DFT results

At the rev-vdW-DF2 level, the I-elimination step SiIN(C(CH3)(NCH3))(CH3)(ad) → SiN(C(CH3)(NCH3))(CH3)(ad) + I(ad) on the Ru/Si termination of CsCl-structure RuSi(110) (remark: this method missed its lab check; the surface itself rearranges) shows a forward activation barrier from the adsorbed reactant of 0.39 eV.
At the r2SCAN-D4//ωB97X-D3(BJ) level, the gas-phase dissociative ionization e⁻ + TiFCl → TiCl + F⁺ + 2 e⁻ (remark: not checked against measurements) shows a thermochemical threshold at 0 K of 23.92 eV.
According to r2SCAN ΔSCF on r2SCAN+rVV10 geometries, a C atom (bonded to 2 H, O and C) of intact adsorbed EtOH on pristine (010) facet of Pnma NiSi (smallest lattice constant b) (areal coverage of 0.89 per square nanometer) (remark: not checked against measurements; the thin slab distorts; the surface is metastable, as it has a lower form) has a core-level C 1s binding-energy shift (relative to C bonded to 2 H, O and C in gaseous EtOH, after adding the adsorbate-free surface's work function) of -0.55 eV, an initial-state part of the C 1s shift (relative to C bonded to 2 H, O and C in gaseous EtOH, after adding the adsorbate-free surface's work function) of 1.92 eV and a final-state (screening) part of the C 1s shift (relative to C bonded to 2 H, O and C in gaseous EtOH, after adding the adsorbate-free surface's work function) of -2.47 eV.
According to B2GP-PLYP-D3(BJ)//ωB97X-D3(BJ), the gas-phase dissociative electron attachment e⁻ + SiCl(OH) → Si(OH) + Cl⁻ (remark: not checked against measurements) has a thermochemical threshold at 0 K of 1.07 eV.
At the r2SCAN + transition-state theory level, an O vacancy in amorphous In-Ga-Zn oxide (In:Ga:Zn = 4:2:3) (168-atom sample no. 4) (remark: a learned potential made the glass; not checked against measurements) shows a log10 of the defect diffusion coefficient in cm²/s at 100 °C, with the Fermi level at the CBM and trapping at charge 0 of -18.4, a log10 of the defect diffusion coefficient in cm²/s at 200 °C, with the Fermi level at the CBM and trapping at charge 0 of -14.9, a log10 of the defect diffusion coefficient in cm²/s at 300 °C, with the Fermi level at the CBM and trapping at charge 0 of -12.6 and a log10 of the defect diffusion coefficient in cm²/s at 400 °C, with the Fermi level at the CBM and trapping at charge 0 of -11.0.
At the r2SCAN+rVV10 level, a single Ni atom on unsupported pristine monolayer hexagonal BN at 4% equibiaxial tensile strain (transition-state structure for through-plane migration across the sheet) shows an E_def(sheet) of 6.60 eV.
At the LAK on r2SCAN geometries level, a Zn atom (neighbours O at 1.92, 1.95 and 2.01 Å; nearest metal Ga at 2.85 Å; 1.58 Å from the defect) at an O vacancy (charge +1; the missing O was bonded to 2 Ga and 1 Zn; nearest metals Zn at 1.6 Å, Ga at 1.7 Å, Ga at 3.1 Å, Ga at 3.3 Å and Ga at 3.3 Å) in a-GaZnO (Ga:Zn = 2:1) (remark: a learned potential made the glass; this form is never the stable one in HSE06) shows a s-projected atomic spin population (PAW sphere) of 0.068 electrons, a p-orbital spin population in the atom's PAW sphere of 0.060 electrons and an on-site d spin population (PAW sphere) of 0.006 electrons.
At the RPBE-D3//r2SCAN+rVV10 level, butanal adsorbed on amorphous Si3N4 with 4.3 NH2 and 4.3 NH per nm² (coverage 0.86 per nm², reacted: its O on 1 Si, 1 of its C on 1 N, inserted into a surface bond, and in the surface 1 Si-N bond opened) (remark: not checked against measurements; one small patch, and a learned potential made the glass; the surface is metastable, as it has a lower form; other products may be lower) shows an adsorption energy with surface reaction, referenced to the gas-phase molecule (exothermic negative) of -1.27 eV.
According to r2SCAN+rVV10 with PBEsol's Born charges and ε∞, a (001) superlattice of perovskite SrTiO3 and BaZrO3 (1 and 1 cation planes in turn, stress-free, space group Pc, pseudocubic axes a ≤ b, single domain at 0 K and fixed strain) (remark: this method missed its lab check; the cell is polar, so this may be a frozen ferroelectric's response; omits the quantum motion that keeps real SrTiO3 non-polar) has a smallest eigenvalue of the static dielectric tensor of 30.7, an intermediate principal static dielectric constant of 42.9 and a highest principal value of the static permittivity tensor of 49.8.
According to RPBE on rescaled r2SCAN geometries, a free-standing (111) nanofilm (thickness 0.51 nm) of cubic CoSi2 (space group Fm-3m, #225) (5 atomic planes thick, silicon outermost on each side, initially 1.53 Å from the silicon plane beneath) has a DOS at EF of 0.557 states/(eV atom).
According to r2SCAN+rVV10, the reaction Hthd → C11H19O2* + H* (by C-H scission, with the H going to the surface's N; Hthd = 2,2,6,6-tetramethyl-3,5-heptanedione (enol)) on clean TiN(100) surface (in-plane cell area 1.78 nm²) has a d_H-N (new bond, product state) of 1.05 angstrom.
According to G0W0@PBEsol on r2SCAN+rVV10 geometries, the rutile phase of TiO2 (P42/mnm film, (100) orientation, in-plane lattice interpolated 25% from unstrained toward IrO2) (remark: not checked against measurements; its symmetry isn't settled) has a computed band-gap energy of 3.57 eV.
At the scalar-relativistic r2SCAN level, an isolated Rh⁰–Au⁰ atom pair (screened-to-unscreened ratio of the internuclear potential, for the lowest state found) (remark: not checked against measurements) shows a screening function Φ(R = 0.4 Å) of 0.0624, a screening function Φ(R = 0.45 Å) of 0.0488, a screening function Φ(R = 0.5 Å) of 0.0387, a screening function Φ(R = 0.6 Å) of 0.0254, a screening function Φ(R = 0.7 Å) of 0.0171 and a screening function Φ(R = 0.8 Å) of 0.0114.
According to RPBE//rev-vdW-DF2, the dissociation of adsorbed CHCC into adsorbed CH and C2 on the Al-terminated Al3Ta(110) surface has a forward activation barrier from the adsorbed reactant of 2.07 eV.
At the HSE06 ΔSCF level, an Al atom (bonded to 4 O at 1.74 to 1.80 Å; 2.3 Å into the amorphous Al2O3 from the interface) in a stack of a-Al2O3/a-In3GaZn2O8 stack (remark: atoms' shifts narrowly missed their lab check; one small model of the interface; the frozen core made Al's shifts 12% off in test molecules) shows an Al 2p chemical shift from the average binding energy in the bulk-like region of the amorphous Al2O3 of 0.02 eV.
At the CCSD(T)//ωB97X-D3(BJ) level, the gas-phase dissociation HfF3 → HfF2 + F (remark: not checked against measurements; the spin-orbit correction may lower a closed shell slightly too much) shows an energy required to break the bond at T = 0 K of 6.55 eV.
At the r²SCAN level, regular network Hf-O bond near the interface of a-In2O3 with an a-HfO2 overlayer (1.5 Å into the amorphous HfO2 from interface 2, total charge 0, reaction: among the atoms of Hf-O + H2, a step that breaks In-O, In-O, In-O, In-O, In-O, O-Hf and H-H and forms In-O, In-O, In-O, In-O, In-O, In-O, In-O, O-H and O-H) (remark: one path at one site in one model; a more direct path may be much lower; an end point may not be fully relaxed; may include a change elsewhere in the stack; more than one step, with one saddle converged; not checked against measurements) shows an energy of the transition state with respect to the neutral site plus free H2 of 1.60 eV.
According to transition-state theory on CCSD(T)//PBE0-D3(BJ), the gas-phase reaction Sc(OMe)3 + NH3 → Sc(NH2)(OMe)2 + MeOH (remark: not checked against measurements; the saddle lies below the separated products; the reactants first form a complex; the barrier from the reactants' complex may be much higher) has a log10(k′/s⁻¹), with k′ the pseudo-first-order rate constant at 100 Pa co-reactant and 200 °C of -0.5, a log10(k′/s⁻¹), with k′ the pseudo-first-order rate constant at 100 Pa co-reactant and 300 °C of 1.0 and a log10(k′/s⁻¹), with k′ the pseudo-first-order rate constant at 100 Pa co-reactant and 400 °C of 2.0.
At the optB88-vdW//r2SCAN+rVV10 level, tetrakis(dimethylamido)titanium adsorbed on Cu(111) (clean surface) (in-plane cell area 0.88 nm²) (remark: not checked against measurements; crowded by its periodic images) shows an adsorption energy of the intact molecule, negative when bound of -1.19 eV.
According to HSE06 on r2SCAN+rVV10 geometries, a parallel bilayer of H-MoTe2 in AbA BcB stacking (under a vertical pressure of 0.5 GPa, sites lettered from the bottom, anions in capitals) (remark: not checked against measurements) has a VBM energy at K with the top-side vacuum level set to zero of -5.209 eV, a wavefunction weight on layer 1 from the bottom at the valence band edge Ev of 1 %, a wavefunction weight on layer 2 from the bottom at the valence band edge Ev of 99 %, an EC(K) − E_vac,top of -3.756 eV, a projected weight of the lowest-energy conduction band state on layer 1 from the bottom of 100 % and a projected weight of the lowest-energy conduction band state on layer 2 from the bottom of 0.00 %.
According to scalar-relativistic r2SCAN, an isolated B⁰–W⁰ atom pair (lowest unrestricted SCF solution located) has a Nα − Nβ at R = 1 Å of 3, a Nα − Nβ at R = 1.1 Å of 3, a Nα − Nβ at R = 1.2 Å of 3, a Nα − Nβ at R = 1.6 Å of 3 and a Nα − Nβ at R = 1.8 Å of 3.
At the harmonic transition-state theory on r2SCAN+rVV10//rev-vdW-DF2 level, the elementary step CH3CH2I* + * → CH2CH2I* + H* on Ni(111) (remark: the same calculation in rev-vdW-DF2 missed its lab check on barriers; further bonds break past the saddle) shows a log10 of the forward rate constant in s⁻¹ at 200 °C of 4.6, a log10 of the forward rate constant in s⁻¹ at 300 °C of 6.0, a log10 of the forward rate constant in s⁻¹ at 400 °C of 7.0, a base-10 logarithm of the per-site reverse rate constant in s⁻¹ at 300 °C and unit coverages of 11.4 and a log₁₀ of the surface reaction probability per collision from the gas phase at 300 °C of -0.4.
At the PBE0-D3(BJ)//ωB97X-D3(BJ) level, the gas-phase reaction HfI4 + Si(OCH3)(OSiH3)3 → Hf(CH3O)I3 + SiI(OSiH3)3 (second reactant: a molecular model of a methoxy group; surface modeled: silica) (remark: not checked against measurements) shows a reaction enthalpy ΔHr (298 K) of 13.2 kJ mol⁻¹.
According to one-shot HSE06 on r2SCAN+rVV10 orbitals and geometries, a freestanding ZrO2 membrane with (110) faces and 8 cation layers, derived from the monoclinic P21/c polymorph (1 substitutional (NH)_O per 39 Å² of each surface) (remark: not checked against measurements; sensitive to the arrangement of H; the k-mesh can miss a band edge) has a depth of the bulk conduction band minimum below the mean vacuum level of the two faces of 1.24 eV.